Calculated properties

Within r2SCAN+rVV10, the reaction GeH3* → GeH2* + H* (decomposition of an adsorbed fragment; the group's H moves to a surface Ge atom that is three or more bonds from its site, and its Ge atom bonds to a surface Ge atom that is two bonds from its site) at the two atoms of one dimer (Ge-GeH3 and Ge-H) on otherwise clean Si(001)-(2×1) with a Ge top layer (A = 2.36 nm² per surface cell) is found to have a d(H–Ge) at the TS (bond formed) of 1.65 Å, a d(Ge–Ge) at the TS (bond formed) of 3.27 Å, a TS bond length of the Ge–H bond that is cleaved of 2.28 Å and a minimum possible magnitude of the imaginary frequency at the saddle point of 255 cm-1.